DFT results

crystal  symmetry  system  functional  remark  result  measured
Nb8CN7  C2/m, #12  -  LDA  -  density of states within about 0.4 eV of the Fermi energy 0.282 states/eV per atom  -
ordered Zr0.5Hf0.5Si0.5Ge0.5  Pmm2, #25  -  PBEsol  -  atomic volume 18 Å3/atom  -
hexagonal-diamond Ge  -  [1-100]–[0001] shear strain: +1.5%  PBE  -  lowest zone-centre optic mode frequency (negative when imaginary) 52.05 1/cm  -
NaCd2  Fd-3m  -  vdW-DF-cx  without LO-TO splitting  highest phonon wavenumber at q = 0 (without LO–TO splitting) 204 1/cm  -
CdI2  -  atomically thin sheet  PBE+D3  -  electron affinity χ 4.0 eV  -
Ge2SnN4  Cc, #9  -  PBEsol  -  lowest zone-centre optic mode frequency (negative when imaginary) 92.61 1/cm  -
Cd6SSe5  P3m1, #156  -  HSE06@PBE  -  calculated direct band gap 1.332 eV  -
YScInN3  P-3m1, #164  ordered P-3m1 structure with 0% unlike-atom pairs  PBEsol  -  total energy with respect to the P3m1-ordered phase 2.329 meV/atom  -
W2Si3C5  I-4m2, #119  -3% biaxial (001) strain at constant perpendicular cell length  r²SCAN  doubtful: the average over energy may be far from the value at the Fermi level itself, and can even change the other way  density of states within about 0.2 eV of the Fermi energy 0.327 states/eV per atom  -
Sr2TiNbO6  P4/mmm, #123  under an applied pressure of 4 GPa  PBE  -  volume strain εV -2.205 %  -
SrBr2  P4_2/mnm, #136  using the CaBr2 cell parameters  HSE06@PBE  -  calculated direct band gap 5.983 eV  -
Bi3Ge  Cm, #8  -  PBE  -  atomic volume 32 Å3/atom  -
ordered Si0.5Ge0.5  P-6m2, #187  +1.6% (10-10) biaxial strain  CHGNet 0.3.0 (machine-learned potential)  -  total energy per atom referenced to zero strain 2.667 meV/atom; avg. in-plane stress (+ = tension) 1.198 GPa  -
PbMgSSe  Pmm2, #25  -  PBEsol  -  atomic volume 25 Å3/atom  -
PbSrZrSnO6  F-43m, #216  -  rVV10  -  atomic volume 14 Å3/atom  -
NiClI  -  atomically thin sheet, in-plane strain: +1%, biaxial  PBEsol  -  mean NN distance 2.513 Å; thickness d from the bottommost to the topmost atom 2.741 Å; minimum first-shell coordination distance d_min of Cl 2.446 Å; longest Cl–X distance (X = first-shell neighbor) 2.446 Å  -
paratellurite (TeO2)  -  -0.8% (001) biaxial strain  PBE  -  static εr 24  unstrained TeO2 (P41212): static permittivity 23.44 (single crystal)
TlRbAu2O4  Amm2, #38  -  PBEsol  doubtful  lattice constant a 6.038 Å; length of lattice vector b 4.456 Å  -
Pb2SnTiO6  R3m, #160  -1% (0001) biaxial strain  PBE  -  lattice constant a 5.685 Å; lattice constant c 14.29 Å; mass per unit volume 8.431 g/cm³; mean NN distance 2.086 Å; minimum first-shell coordination distance d_min of O 1.916 Å; longest O–X distance (X = first-shell neighbor) 2.132 Å  -
BaTiO3  Amm2, #38  -  AM05  -  calculated E_gap 2.1 eV  BaTiO3 (P4mm): band gap 3.23 eV
C3Si7  I-4m2, #119  -  PBEsol  -  enthalpy of formation 0.7 eV atom⁻¹  -
IrCo2CuAl2  P-4m2, #115  -  PBEsol  not the ground state  near-EF spin polarization -44.92 %; maximum spin magnetic moment on a single atom 1.166 μ_B  -
FeSi-type RuSi  -  -  vdW-DF-cx  -  atomic volume 13 Å3/atom  -
W2CSi  P-6m2, #187  -  PBEsol  -  θD from the mean sound velocity 516.2 K  -